Computed values

compound & system & method & result \\
\hline
isolated system of one neutral bromine atom and one neutral lead atom & lowest electronic state found & scalar-relativistic r2SCAN & highest occupied orbital energy (2.4 Å apart) -3.95 eV \\
isolated system of one neutral phosphorus atom and one neutral tungsten atom & lowest electronic state found & scalar-relativistic r2SCAN & highest occupied orbital energy (2 Å apart) -5.03 eV \\
pair of neutral Rb atoms in vacuum & lowest electronic state found & scalar-relativistic r2SCAN & highest occupied orbital energy (1.3 Å apart) -2.62 eV; highest occupied orbital energy (1.4 Å apart) -3.52 eV; highest occupied orbital energy (1.5 Å apart) -3.20 eV; highest occupied orbital energy (1.6 Å apart) -3.01 eV; highest occupied orbital energy (1.8 Å apart) -2.83 eV; highest occupied orbital energy (2 Å apart) -2.75 eV \\
isolated system of one neutral xenon atom and one neutral lutetium atom & lowest electronic state found & scalar-relativistic r2SCAN & highest occupied orbital energy (2.6 Å apart) -2.41 eV; highest occupied orbital energy (2.8 Å apart) -2.45 eV; highest occupied orbital energy (3 Å apart) -2.48 eV; highest occupied orbital energy (3.25 Å apart) -2.51 eV; highest occupied orbital energy (3.5 Å apart) -2.54 eV; highest occupied orbital energy (3.75 Å apart) -2.56 eV \\
an isolated pair of neutral Sb and Lu atoms & lowest electronic state found & scalar-relativistic r2SCAN & highest occupied orbital energy (0.4 Å apart) -4.83 eV; highest occupied orbital energy (0.45 Å apart) -4.39 eV; highest occupied orbital energy (0.5 Å apart) -4.10 eV; highest occupied orbital energy (0.6 Å apart) -4.39 eV; highest occupied orbital energy (0.7 Å apart) -4.47 eV; highest occupied orbital energy (0.8 Å apart) -4.91 eV \\
isolated system of one neutral silicon atom and one neutral niobium atom & lowest electronic state found & scalar-relativistic r2SCAN & highest occupied orbital energy (0.5 Å apart) -4.19 eV; highest occupied orbital energy (0.6 Å apart) -3.67 eV; highest occupied orbital energy (0.7 Å apart) -3.68 eV; highest occupied orbital energy (0.8 Å apart) -4.01 eV; highest occupied orbital energy (0.9 Å apart) -4.52 eV; highest occupied orbital energy (1 Å apart) -3.36 eV \\
isolated system of one neutral lithium atom and one neutral iodine atom & lowest electronic state found & scalar-relativistic r2SCAN & highest occupied orbital energy (0.35 Å apart) -3.98 eV; highest occupied orbital energy (0.4 Å apart) -2.88 eV; highest occupied orbital energy (0.45 Å apart) -1.96 eV; highest occupied orbital energy (0.5 Å apart) -3.30 eV; highest occupied orbital energy (0.6 Å apart) -5.23 eV; highest occupied orbital energy (0.7 Å apart) -5.40 eV \\
isolated system of one neutral rhenium atom and one neutral lead atom & lowest electronic state found & scalar-relativistic r2SCAN & highest occupied orbital energy (1.6 Å apart) -4.47 eV; highest occupied orbital energy (1.8 Å apart) -4.59 eV; highest occupied orbital energy (2 Å apart) -4.69 eV; highest occupied orbital energy (2.2 Å apart) -4.94 eV; highest occupied orbital energy (2.4 Å apart) -4.83 eV \\
isolated system of one neutral iron atom and one neutral molybdenum atom & lowest electronic state found & scalar-relativistic r2SCAN & highest occupied orbital energy (2 Å apart) -3.55 eV \\
isolated system of one neutral bromine atom and one neutral indium atom & lowest electronic state found & scalar-relativistic r2SCAN & highest occupied orbital energy (0.3 Å apart) -2.99 eV; highest occupied orbital energy (0.35 Å apart) -3.31 eV; highest occupied orbital energy (0.4 Å apart) -2.17 eV; highest occupied orbital energy (0.45 Å apart) -3.03 eV; highest occupied orbital energy (0.5 Å apart) -3.29 eV; highest occupied orbital energy (0.6 Å apart) -2.53 eV \\
isolated system of one neutral hydrogen atom and one neutral tellurium atom & lowest electronic state found & scalar-relativistic r2SCAN & highest occupied orbital energy (1.2 Å apart) -5.71 eV; highest occupied orbital energy (1.3 Å apart) -5.68 eV; highest occupied orbital energy (1.4 Å apart) -5.66 eV \\
an isolated pair of neutral Sn and Lu atoms & lowest electronic state found & scalar-relativistic r2SCAN & highest occupied orbital energy (0.9 Å apart) -4.06 eV; highest occupied orbital energy (1 Å apart) -4.09 eV; highest occupied orbital energy (1.1 Å apart) -4.31 eV; highest occupied orbital energy (1.2 Å apart) -4.11 eV; highest occupied orbital energy (1.3 Å apart) -4.53 eV; highest occupied orbital energy (1.4 Å apart) -4.46 eV \\